Calculated properties

formula & symmetry & system & theory & result \\
\hline
Ta3WTe2S6 & Imm2 & - & r²SCAN, from the Fermi surface & average Drude plasma frequency 2.15 eV \\
ordered Mg0.75Zn0.25S & Pmn2_1 & - & a fit to the RPA's screening (on r²SCAN's bands) & range-separation parameter 1.21 Å⁻¹ \\
Ba4NdIr3O12 & C2/m & - & r²SCAN & volume per atom 15.2 Å^3/atom \\
hexagonal Ni2Si & - & - & r²SCAN & RMS Fermi velocity vF,rms 4.65 10⁵ m/s; plasma energy along the a direction 5.87 eV; plasma frequency along the b axis 5.87 eV; Drude plasma frequency for E ∥ c 4.58 eV \\
(1 0 0) Ba2La2O5 surface & Pnma & - & r²SCAN & surface formation energy 0.76 J/m2 \\
Ba3InSe4Cl & I4/mcm & - & HSE & computed smallest direct band-gap energy Eg,dir 3.37 eV; crystallographic density Dx 5.18 g/cm³; energy above the convex hull of competing phases 27 meV atom⁻¹ \\
RbNbO3 & P4mm & - & PBEsol, with HSE06's band energies & acoustic-mode share of the resistance to electron transport, to the nearest 5 percent 5 %; electron momentum relaxation time 7 fs; electron mobility along the highest-mobility axis (full matrix elements) 36 cm² V⁻¹ s⁻¹; n-type Seebeck coefficient magnitude predicted by that model for 10¹⁸ carriers/cm³ 490 μV K⁻¹; DOS effective mass m*d of electrons with HSE06 band energies 1.72 m₀; μn in the basal plane of a hexagonal, trigonal or tetragonal structure 36 cm² V⁻¹ s⁻¹ \\
(1 1 0) TaMn3Pd12 surface & I4/mmm & - & r²SCAN & surface formation energy 1.73 J/m2 \\
Sr4TeSe3 & R3m & - & r²SCAN+rVV10 & magnetic moment per atom 0.00 μ_B/atom \\
ZnBeTe2 & I-42d & carriers: electrons & a model fitted to full electron-phonon transport (PBEsol, on bands fitted to HSE06's, with spin-orbit coupling) & peak directionally averaged thermoelectric power factor for electrons, predicted by a model fit to full matrix elements 13 μW/(cm K²) \\
TlSn2Te3 & P-3m1 & - & r²SCAN+rVV10, from the Fermi surface & average Drude plasma frequency 3.47 eV \\
Ti3MoAl2 & P-3m1 & - & GGA-PBEsol & electron-phonon resistivity at room temperature along the direction of highest conductivity 59.23 μΩ-cm; maximum-to-minimum directional resistivity ratio 1.11; Ziman resistivity ρe-ph at T = 77 K 7.46 μΩ-cm; phonon-limited (1/ρ)(dρ/dT) at room temperature 0.381 % per K; Drude transport lifetime τtr at room temperature 31.3 fs; Drude plasma frequency ωp from PBEsol 1.60 eV \\